AgBiO3 (space group R-3), (10-11) surface, ending in Ag over O by r²SCAN → work function 5.81 eV
La6In2CO (space group Fm-3m), (111) surface, ending in La3In over C by r²SCAN → work function 3.03 eV
CrB-type YSi, (010) surface, Y termination above Si by r²SCAN → work function 2.32 eV
anti-Th3P4-type Bi3La4, (211) surface, a half-occupied layer of La termination above La and Bi by r2SCAN+rVV10 → work function 2.75 eV
hexagonal TlMgY (space group P-62m), (11-21) surface, 2 Tl termination above 2 Y by r²SCAN → work function 3.95 eV
YCuZn (space group C2/m), (001) surface, ending in YCu over Zn by r²SCAN → work function 3.12 eV
SrNiRuO6 (space group C2), (021) surface, ending in O over 2 O by r2SCAN+U → work function 6.44 eV
hexagonal Co6ScGe4 (space group P-6m2), (10-10) surface, a half-occupied layer of Sc termination above 2 Co by r²SCAN → work function 3.85 eV
monoclinic Ga4Ca3Ge2 (space group C2/m), (100) surface, Ga termination above Ga by r²SCAN → work function 3.95 eV
Mn2VAl (space group Fm-3m), (100) surface, ending in VAl over 2 Mn by r²SCAN → work function 3.79 eV
tetragonal MnCu2AgSe4 (space group I-42m), (101) surface, a half-occupied layer of Ag termination above Se by r²SCAN → work function 5.64 eV
rhombohedral Zr3C (space group R-3m), (0001) surface, Zr termination above Zr and C by r²SCAN → work function 4.15 eV
SmAuAl (space group Pnma), (001) surface, ending in Sm over Au by r²SCAN → work function 3.16 eV
Rh3P2 (space group P-4m2), (111) surface, ending in P over Rh by r²SCAN → work function 4.87 eV
YMg10Ag2 (space group Fmmm), (001) surface, ending in 2 Mg over 2 Mg and YAg2 by r²SCAN → work function 3.60 eV
orthorhombic CoYbC2 (space group Amm2), (011) surface, Yb termination above C by r²SCAN → work function 1.85 eV